First-principles data

| Formula | Space group | System | Method | Remark | Result |
|---|---|---|---|---|---|
| ErFe2Si2 | I4/mmm, No. 139 | - | GGA-PBEsol | - | E_form -0.71 eV per atom |
| YScSb | P4/nmm, No. 129 | - | HSE03 | - | calculated band gap E_g 0.00 eV |
| 2H-NbSe2 | P63/mmc | Hf substituting for Nb, 1 in 8 | HSE06+D3(BJ) | doubtful: it includes the strain energy of another functional's geometry | ΔE_sub -0.98 eV |
| SrCaAgBi | F-43m, No. 216 | substitutional selenium impurity at the bismuth site (Se_Bi), 1-in-8 replacement | r2SCAN+D3(BJ)-ATM | - | calculated gap between the highest occupied and lowest unoccupied levels 0.000 eV |
| Ti4CoCu3 | I4mm | (100) surface, 4.3 Å film | GGA-PBEsol | - | surface energy per unit area 1.92 J m-2 |
| UB2 | P6/mmm, No. 191 | neutral boron vacancy (V_B), 36-atom simulation cell | HSE12s | - | density of electronic states g(E) within roughly 0.4 eV on either side of the Fermi level 0.617 states/eV per atom |
| CoAuSn6 | R-3, No. 148 | substitutional platinum impurity at the gold site (Pt_Au), 1-in-4 replacement | r2SCAN+SOC | - | density of electronic states g(E) within roughly 0.4 eV on either side of the Fermi level 0.528 states/eV per atom |
| In3SnBi | P21/m | - | SevenNet-l3i5 (machine-learned potential) | - | Voigt–Reuss–Hill shear modulus 3.38 GPa; E_Hill 9.78 GPa; Poisson's ratio (Hill) 0.449; polycrystalline longitudinal sound velocity 2.177 km s⁻¹; polycrystalline transverse sound velocity 0.665 km s⁻¹; Debye temperature (elastic) 73.23 K |
| Mg2GaPN4 | Pmn2_1, No. 31 | substitutional mercury impurity at the gallium site (Hg_Ga), 1-in-4 replacement | r²SCAN | - | calculated largest gap near E_F 2.274 eV; calculated gap between the highest occupied and lowest unoccupied levels 0.039 eV |
| Cr8Ru5 | - | (10-11) film, about 8 Å thick, with Mo for the outermost Cr | HISS | - | workfunction 4.38 eV |
| TaSe2 | R-3m, No. 166 | ultrathin sheet, 4L | vdW-DF2 | - | energy of cleavage 0.29 J m-2 |
| MgTi4InC2 | P-6m2, No. 187 | neutral indium on the magnesium site (In_Mg), 32-atom simulation cell | TM | - | density of electronic states g(E) within roughly 0.4 eV on either side of the Fermi level 0.560 states/eV per atom |
| (10-10) MgZr6Bi2 surface | P-62m, No. 189 | 20.2 Å thick film | HSE | - | density of electronic states g(E) within roughly 0.2 eV on either side of the Fermi level 0.612 states/eV per atom |
| Hf3Ge | P1, No. 1 | neutral interstitial hafnium (Hf_i), 32-atom simulation cell | r²SCAN | - | density of electronic states g(E) within roughly 0.4 eV on either side of the Fermi level 0.680 states/eV per atom |
| HfS2 | Fd-3m | (001) surface, 10.2 Å film | r²SCAN | - | E_vac − E_VBM 6.11 eV |
| WFePd6 | P4/mmm, No. 123 | neutral palladium vacancy (V_Pd) (next to 4 Fe and 8 Pd), 32-atom supercell, referenced to the pure elements | PET-OMat-S (machine-learned potential) | - | formation energy E_f 1.92 eV |
| tetragonal Pt3Al | P4/mbm, No. 127 | substitutional antimony impurity at the aluminum site (Sb_Al), 1-in-8 replacement | MACE-MPA-0 (machine-learned potential) | - | ΔE_sub 2.08 eV |
| (10-11) Ag5Al2 surface | R-3m, No. 166 | 12.5 Å thick film | N12 | - | workfunction 3.95 eV |
| (001) NbMo2 surface | I4/mmm, No. 139 | 19.1 Å thick film | LDA | - | workfunction 4.21 eV |
| ScHfSn | - | film, in (100) orientation,, ~8 Å slab cut parallel to the {110} planes of the tetragonal parent structure | r²SCAN | - | density of electronic states g(E) within roughly 0.2 eV on either side of the Fermi level 0.944 states/eV per atom |
| HfPtAl | P-62m, No. 189 | - | rMGGAC | doubtful: the cells may differ in a second way, such as a distortion that only some of them made, so their differences needn't come from the stated change | density of electronic states g(E) within roughly 0.4 eV on either side of the Fermi level 0.292 states/eV per atom |
| (0001) Fe4Co3 surface | R-3m, No. 166 | 11.3 Å thick film | r²SCAN | - | mean nearest-neighbour distance 2.388 Å; slab thickness between the outermost nuclei 10.45 Å; shortest interatomic distance 2.338 Å |
| WRu5Si4 | P4/mmm | - | GGA-PBEsol | - | elastic stiffness coefficient c44 92.54 GPa; Poisson's ratio (Hill) 0.313 |
| (110) TiRhAs surface | F-43m, No. 216 | 4.1 Å thick film | N12-SX | - | electron affinity (EA) 3.31 eV |